- NbPt6Zn (Amm2): DFT (r2SCAN) atomic volume 15.2 Å3/atom
- Ba$_3$Ag$_3$Cd$_2$GaGe$_6$ (F222): DFT-PBEsol atomic volume 22.8 Å3/atom
- TiAgCuAl (F-43m): hybrid DFT (HSE06) atomic volume 15.1 Å3/atom
- Ta$_3$W$_2$Mo$_3$ (Pmmm), under biaxial strain of -1% in the (001) plane: rev-vdW-DF2 atomic volume 16.2 Å3/atom
- TaNbNi (P4/nmm): DFT (r2SCAN) atomic volume 15.5 Å3/atom
- ordered Ga$_{0.4}$Al$_{0.3}$In$_{0.3}$P$_{0.4}$Sb$_{0.6}$ (Cm), at a pressure of 6 GPa: PET-OMat-S (machine-learned potential) atomic volume 25.3 Å3/atom
- Zr$_3$TaNb$_8$ (R3m), under biaxial strain of +1% in the (10$\bar{1}$0) plane: r2SCAN+D3(BJ) atomic volume 19.5 Å3/atom
- BaNi4InO7 (F-43m): MACE-MPA-0 (machine-learned potential) atomic volume 13.4 Å3/atom